First-principles data

* α-cristobalite SiO2(101) slab with single (Q3) silanols at a coverage of 4.9 nm⁻², surface O atom (bonded to Si, and to Mg of the adsorbate; 0.3 Å below the adsorbate-free surface's top heavy atom) beside the adsorbed product of the step O-Mg(EtCp)* + O3 → O-Mg(EtCpO3)* (earlier: Mg(EtCp)2 binds at O-H and loses EtCp as EtCpH), coverage 0.61 per nm²: r2SCAN on r2SCAN+rVV10 geometries (remark: the product may have lower forms) ground-state q_Bader(O) -1.59 e, Bader charge of O with the core hole (hole charge included) -0.87 e
* aminated m-HfO2(001) surface with bridging NH2 and bridging OH coverages of 3.8 and 3.8 nm⁻², respectively, surface O atom (bonded to 2 Hf, and to B of the adsorbate; 0.2 Å below the adsorbate-free surface's top heavy atom) beside intact adsorbed BCl3, coverage 0.95 per nm²: r2SCAN on r2SCAN+rVV10 geometries (remark: the surface is metastable, as it has a lower form) ground-state q_Bader(O) -1.48 e, Bader charge of O with the core hole (hole charge included) -0.89 e